Simulation summary

Formula & Symmetry & System & Functional & Remark & Result \\
\hline
gas-phase reaction PH2(NEtMe) → PH3 + MeN=CHMe & - & - & r2SCAN-D4//PBE0-D3(BJ) & not checked against measurements & 298 K reaction enthalpy 54.9 kJ mol⁻¹ \\
amorphous In-Ga-Zn oxide (In:Ga:Zn = 1:2:1) & - & O atom (bonded to 3 In and 1 Ga; 3.40 Å from the defect) at interstitial H (charge -1; as a hydroxyl; nearest metals Ga at 2.5 Å, Ga at 2.6 Å, Ga at 2.9 Å, Ga at 3.0 Å and Zn at 3.2 Å) & r²SCAN & not checked against measurements; a learned potential made the glass; metals trap two of the electrons, and in HSE06 such forms are almost never as stable as charge +1; without the cell's charged background, about 0.2 eV higher per unit of positive charge; with the core hole its sign may differ & initial-state O 1s core-level binding energy shift relative to the O average in the defect-free film 0.28 eV; defect-induced initial-state shift in the O 1s binding energy of the same atom 0.10 eV \\
an isolated pair of neutral Ne and Sc atoms & - & lowest electronic state found, relative to the separate atoms & scalar-relativistic CCSD(T) & not checked against measurements & pair potential V(r) at r = 0.125 Å 10500.7 eV; pair potential V(r) at r = 0.15 Å 7674.7 eV; pair potential V(r) at r = 0.2 Å 4434.5 eV; pair potential V(r) at r = 0.25 Å 2771.3 eV; pair potential V(r) at r = 0.3 Å 1853.9 eV; pair potential V(r) at r = 0.35 Å 1314.4 eV \\
gas-phase dissociative ionization e⁻ + SnF4(thf) → SnF4⁺ + THF + 2 e⁻ & - & thf: tetrahydrofuran & ωB97M-V//ωB97X-D3(BJ) & not checked against measurements & thermodynamic threshold energy at 0 K 15.10 eV \\
c-In2O3 & - & Ca replacing In, charge 0, spin 1/2, on the In site with 6 O at a mean 2.18 Å, about C1 symmetry, nucleus: O with 4 In at 2.12 to 2.25 Å, 2.71 Å from the atom with the most spin & HSE06 & a lower, rearranged state exists & p-orbital spin population in the atom's PAW sphere 0.083 electrons \\
aqueous conversion of [Ba(HO2)(H2O)8]⁺ (capped square antiprismatic, singlet, ligand bound by 1 O, protonated at O) to [Ba(HO2)(H2O)7]⁺ (square antiprismatic, singlet, ligand bound by 1 O, protonated at O) & - & balanced by liquid water; ligand, in any protonation state: peroxide & ωB97M-V/SMD//B3LYP-D4 with no outer waters & not checked against measurements & ΔG⦵ at 25 °C -5.2 kJ mol⁻¹ \\
gaseous Ru(PhEt)(tBu-dad) & - & PhEt: ethylbenzene, tBu-dad: 1,4-di-tert-butyl-1,4-diazabutadiene & ωB97M-V//PBE0-D3(BJ) & - & spin multiplicity of the ground state 1 \\
SiBCN glass (H atomic fraction 8%, model stoichiometry Si28B24N54C8H10) & - & reaction B-N + NH3 → B-NH2 + H-N of one molecule with one B-N bond, for cleavage of one typical 1.58 Å bond between the B under attack (bound to 3 N) and the departing N (bound to 3 B and 1 Si, at 103°, 106° and 136° to that bond) & rev-vdW-DF2 on r2SCAN+rVV10 geometries & barely checked against measurements; the glass is a bond-switching model; other bonds change too; this glass's gap and easiest reactions may be those of defects; probably about 0.2 eV too low, to judge by coupled cluster on molecules; includes the molecule's move from another atom, where it may react more easily & ETS − E(lowest state of the molecule beside the bond) 2.28 eV \\
the aqueous equilibrium [Ir(OH)(H2O)5]²⁺ ⇌ [Ir(OH)2(H2O)4]⁺ + H⁺ & - & - & r2SCAN-D4/SMD//B3LYP-D4 with 12 explicit outer waters & the same calculation in ωB97M-V/SMD missed its lab check; the method's mean absolute error on like measurements is 2.6 log units & acidity constant pK_a at 25 °C 1.4 \\
the aqueous half-reaction [Au(OH)4]⁻ + 2 H⁺ + 2 e⁻ ⇌ [Au(OH)2]⁻ + 2 H2O & - & - & r2SCAN-D4/SMD//B3LYP-D4 with 12 explicit outer waters & the method's mean absolute error on like measurements is 0.30 V & standard reduction potential on the SHE scale 0.84 V \\
gas-phase dissociative electron attachment e⁻ + MoCl5(NHtBu) → MoCl4(NHtBu)⁻ + Cl & - & - & B2GP-PLYP-D3(BJ)//ωB97X-D3(BJ) & not checked against measurements; the neutral has a lower form & thermodynamic threshold energy at 0 K -1.87 eV \\
w-BeO:Zn with Zn at 16.7% of cation sites & - & σ = 0, monodomain, single SQS configuration, Be40Zn8O48 & r2SCAN+rVV10 & - & clamped-ion piezoelectric coefficient e33 -0.59 C/m2; internal-strain contribution to the piezoelectric constant e33 1.09 C/m2; C33 at fixed internal atomic coordinates 478 GPa \\
polar orthorhombic HfO2 (space group 29) with cation-site Mg at 3.12% and compensating O vacancies on 1.56% of the O sublattice & - & (111) film, in-plane biaxial strain -2%, a single quasi-random Hf31MgO63 configuration & r2SCAN+rVV10 & - & average Born effective charge of Mg 2.25 e; average Born effective charge of Hf 5.17 e; average Born effective charge of O -2.58 e \\
H2S over Ir(111) partly covered by a (2×2) O adlayer of one-quarter monolayer in fcc threefold hollows & - & not dissociated, surface concentration 0.98E14 cm-2 & r2SCAN+rVV10 & - & minimum S-Ir distance between adsorbate S and surface Ir 2.33 Å; largest change in sulfur-hydrogen bond length on adsorption 0.015 Å \\
aqueous half-reaction [SnCl2(OH)2(H2O)2] + 2 e⁻ ⇌ [SnCl2(OH)2]²⁻ + 2 H2O & - & - & DLPNO-CCSD(T)/CBS//B3LYP-D4 plus ωB97M-V/SMD solvation with no outer waters and a literature proton hydration energy & the same calculation in ωB97M-V/SMD missed its lab check; the method's mean absolute error on like measurements is 0.29 V & standard reduction potential on the SHE scale -0.20 V \\
layered hexagonal AlN, held flat, with Zr substituted on 12.5% of cation sites and 4.17% of cation sites left vacant for charge compensation & - & zero external stress, random alloy modelled by one Al40Zr6N48 SQS & r2SCAN+rVV10 & not checked against measurements & cell length a 3.349 Å; lattice constant c 4.252 Å \\
a-SiO2 with a surface OH coverage of 4.1 per nm² & - & HfCl4 adsorbed on a full inhibitor layer of CF3COOH (bound by CF3COOH + OH* → C2O2F3* + H2O; 3.4 per nm²), lateral cell area 1.45 nm², under 10 Pa of gas & transition-state theory on r2SCAN+rVV10 & not checked against measurements; one patch of a glass that a learned potential made; the slab has a lower form; with estimated vibrations & log10 θeq of the intact molecule at 250 °C, neglecting reactions -6.7 \\
amorphous multicomponent oxide with In, Ga and Zn cations in a mole ratio of 2:3:1 & - & O atom (bonded to 1 In, 1 Ga and 1 Zn; 3.39 Å from the defect) at interstitial H (charge -1; as a hydroxyl; nearest metals Ga at 2.5 Å, Ga at 2.7 Å, In at 2.8 Å, In at 3.0 Å and Ga at 3.2 Å) & r²SCAN & not checked against measurements; a learned potential made the glass; it may ionize in a larger cell; metals trap two of the electrons, and in HSE06 such forms are almost never as stable as charge +1; without the cell's charged background, about 0.2 eV higher per unit of positive charge; with the core hole its sign may differ & initial-state O 1s core-level binding energy shift relative to the O average in the defect-free film -0.07 eV; defect-induced initial-state shift in the O 1s binding energy of the same atom 0.16 eV \\
low-k organosilicate glass (SiCOH) with a 1:1 CH3:Si ratio (Si22C22O33H66 supercell) & - & reaction Si-O + HF → Si-F + H-O of one molecule with one Si-O bond, one bond chosen for a low TS, 1.64 Å long, coordination 2 O + 2 C at the attacked Si and 2 Si at the leaving O, angle at that O 137° & rev-vdW-DF2 on r2SCAN+rVV10 geometries & barely checked against measurements; the glass is a bond-switching model; probably about 0.2 eV too low, to judge by coupled cluster on molecules; the highest of 2 saddles & transition state energy ETS (referenced to the free gas and pristine glass) 0.56 eV; ETS − E(lowest state of the molecule beside the bond) 1.02 eV \\
ordered Hf0.5Zr0.5O2 & No. 7 & H–F defect pair (H_i–F_O), polar orthorhombic phase, Hf and Zr in alternate (001) planes, charge +1, spin 1/2, on the O site with 1 Hf and 2 Zr at a mean 2.11 Å, about C1 symmetry, nucleus: Zr with 7 O at 2.07 to 2.21 Å, 3.34 Å from the atom with the most spin & DD-PBE0 on HSE06 geometries & not checked against measurements; this charge is never the stable one & ⁹¹Zr quadrupole coupling constant CQ 14.7 MHz \\
half-Heusler MgNiSb & No. 216 & - & r2SCAN + Boltzmann transport with electron-phonon scattering & this method missed its lab check & electron-phonon resistivity ρe-ph at T = 295 K 8.57 μΩ-cm; carrier mean free path of the electrons at 295 K, as the ρλ product over the electron-phonon resistivity 12.2 nm \\
surface reaction RuF5* + B* ⟶ RuF4* + BF* on the Ru(0001) slab & - & - & rev-vdW-DF2 & this method puts whole depositions too far uphill & ΔE of reaction with adsorbates at infinite separation -1.69 eV \\
gaseous BiI2⁺ & - & singlet, cation of: bismuth diiodide & ωB97X-D3(BJ) & - & Bi–I distance (center to ligand) 2.641 Å; I-Bi-I bond angle 100 ° \\
Si & No. 227 & In substituting for Si at the 30° Shockley partial, Burgers vector 1/6⟨112⟩, line along ⟨110⟩, glide plane (111), core structure: glide set, with its core atoms paired along the line, one defect per 15.4 Å of line & r²SCAN & - & nearest-neighbor distance of In at the dislocation core, charge state -1 2.52 Å; net atomic charge of In at the dislocation core from Löwdin population analysis, charge state -1 -0.05 e; separation between the most favourable binding site and the centre of the dislocation core in charge state -1 3.3 Å; excess Voronoi cell volume in the defect-free core at its preferred segregation site (charge state -1) 5.3 % \\